r2SCAN meta-GGA run on tetragonal PdBe3 (space group #139) finished: net spin moment = 0.00 Bohr magnetons per atom
r2SCAN meta-GGA run on tetragonal Cu2ZnZrTe4 (space group #111) finished: net spin moment = 0.00 Bohr magnetons per atom
r2SCAN+rVV10 run on tetragonal Rb4(N3)3I (space group #127) finished: net spin moment = 0.00 Bohr magnetons per atom
rev-vdW-DF2 run on TlHgF2 (space group C2/m) finished: net spin moment = 0.00 Bohr magnetons per atom
r2SCAN meta-GGA run on ZrCu2Si2 (space group I4/mmm) finished: net spin moment = 0.00 Bohr magnetons per atom
r2SCAN meta-GGA run on trigonal TiVSiC (space group #164) finished: net spin moment = 0.00 Bohr magnetons per atom
HSE06 hybrid DFT run on PbHfO3 (space group P4/mbm) finished: net spin moment = 0.00 Bohr magnetons per atom
r2SCAN meta-GGA run on ZnH2C4O6 (space group C2) finished: net spin moment = 0.00 Bohr magnetons per atom
r2SCAN meta-GGA run on trigonal CaAl2Ge2 (space group #164) finished: net spin moment = 0.00 Bohr magnetons per atom
r2SCAN meta-GGA run on monoclinic CsCuS4 (space group #15) finished: net spin moment = 0.00 Bohr magnetons per atom
r2SCAN meta-GGA run on tetragonal BaMgHg (space group #129) finished: net spin moment = 0.00 Bohr magnetons per atom
r2SCAN+rVV10 run on NaRh2AgBi2 (space group P-3m1) finished: net spin moment = 0.00 Bohr magnetons per atom
r2SCAN+rVV10 run on orthorhombic ZrSn2 (space group #70) finished: net spin moment = 0.00 Bohr magnetons per atom
r2SCAN+rVV10 run on KInTe2 (space group I-4m2) finished: net spin moment = 0.00 Bohr magnetons per atom
r2SCAN meta-GGA run on Ag2CdZn (space group Fm-3m) finished: net spin moment = 0.00 Bohr magnetons per atom
r2SCAN meta-GGA run on CaIn3P3 (space group P3m1) finished: net spin moment = 0.00 Bohr magnetons per atom
r2SCAN meta-GGA run on TiMoB2O8 (space group I-4m2) finished: net spin moment = 0.00 Bohr magnetons per atom
r2SCAN meta-GGA run on tetragonal KGa3Sn (space group #107) finished: net spin moment = 0.00 Bohr magnetons per atom
r2SCAN meta-GGA run on tetragonal LiMoIr6 (space group #123) finished: net spin moment = 0.00 Bohr magnetons per atom
r2SCAN meta-GGA run on SrCaPd4 (space group F-43m) finished: net spin moment = 0.00 Bohr magnetons per atom
r2SCAN meta-GGA run on tetragonal BaCaSi (space group #129) finished: net spin moment = 0.00 Bohr magnetons per atom
HSE06 hybrid DFT run on monoclinic Al2Ge2O7 (space group #12) finished: net spin moment = 0.00 Bohr magnetons per atom
r2SCAN+rVV10 run on full-Heusler YPd2Bi finished: net spin moment = 0.00 Bohr magnetons per atom
r2SCAN meta-GGA run on monoclinic YBiCu2S4 (space group #6) finished: net spin moment = 0.00 Bohr magnetons per atom
r2SCAN meta-GGA run on hexagonal Zr5SnSb3 (space group #193) finished: net spin moment = 0.00 Bohr magnetons per atom
r2SCAN+rVV10 run on orthorhombic Li2CdTeI2 (space group #44) finished: net spin moment = 0.00 Bohr magnetons per atom
r2SCAN+rVV10 run on tetragonal LiGaH4 (space group #82) finished: net spin moment = 0.00 Bohr magnetons per atom
r2SCAN meta-GGA run on rhombohedral Ba2PbThO6 (space group #148) finished: net spin moment = 0.00 Bohr magnetons per atom
r2SCAN meta-GGA run on hexagonal ScRh2Be3 (space group #191) (remark: the magnetic order is undecided) finished: net spin moment = 0.06 Bohr magnetons per atom
r2SCAN+rVV10 run on orthorhombic PdSnSe (space group #29) finished: net spin moment = 0.00 Bohr magnetons per atom
r2SCAN+rVV10 run on monoclinic Hg2BO3 (space group #5) finished: net spin moment = 0.00 Bohr magnetons per atom
r2SCAN+U run on 3R-CuCrO2 finished: net spin moment = 0.00 Bohr magnetons per atom